Computed values

| formula | case | functional | remark | ⁶⁷Zn quadrupole coupling constant (C_Q) [MHz] |
|---|---|---|---|---|
| InGaZnO4 (amorphous) | Zn atom (bonded to 4 O; 3.84 Å from the defect) at an O vacancy holding one H (charge -1; as H on metal; the missing O was bonded to 1 Ga and 3 Zn; nearest metals Zn at 1.8 Å, Zn at 1.9 Å, Zn at 2.0 Å, Ga at 3.0 Å and In at 3.3 Å) | LAK on r²SCAN geometries | such values missed their lab check; a learned potential made the glass; it may ionize in a larger cell; metals trap two of the electrons, and in HSE06 such forms are almost never as stable as charge +1 | -16.4 |